Computed values

A C atom (in C6H16HfN2; bonded to 3 H and C; one of 2 alike) of the adsorbed product of the step O-H* + O-Hf(NEtMe)3* → (O)2Hf(NEtMe)2* + HNEtMe (earlier: Hf(NEtMe)4 binds at O-H and loses NEtMe as HNEtMe) on amorphous SiO2 with 4.1 OH groups/nm² (coverage = 0.69/nm2) was studied in r2SCAN+rVV10 (remark: one small patch, and a learned potential made the glass; the surface is metastable, as it has a lower form; the product may have lower forms), where its bond distance R(C–H) equals 1.09 angstrom, its length of the C–C bond equals 1.52 angstrom and its vertical distance above the highest heavy atom of the adsorbate-free surface equals 0.7 angstrom.